Simulation summary

Calculations on a freestanding sheet of tin diselenide (bilayer, 0° twist, Se over deeper-lying Se) with LDA yield an electron affinity of 5.52 eV.
With HSE06, we obtain for a sheet of CdF2 (two layers, turned 180°, F over Cd) (remark: doubtful) an electron affinity of 4.70 eV.
Calculations on a freestanding sheet of ordered In₀.₅Ga₀.₅Te (180°-twisted bilayer, Te-on-Te stacking) with PBE+D3 (remark: doubtful) yield an electron affinity of 4.11 eV.
With rev-vdW-DF2, we obtain for a freestanding sheet of molybdenum ditelluride (2L, θ = 180°, Te atop Mo) an electron affinity of 4.08 eV.
Calculations on a sheet of WSSe (two layers, turned 180°, Se over a hollow) with LDA (remark: doubtful) yield an electron affinity of 4.86 eV.
Calculations on a sheet of WS2 (two layers, parallel, S over S) with PBE yield an electron affinity of 3.65 eV.
With HSEsol, we obtain for a freestanding sheet of molybdenum disulfide (2L, θ = 180°, S atop Mo) an electron affinity of 4.10 eV.
Calculations on a freestanding sheet of cobalt(II) bromide (bilayer, 0° twist, Br over deeper-lying Br) with HSEsol (remark: doubtful: the run may have ended in a false, metastable or unconverged electronic or spin state) yield an electron affinity of 4.08 eV.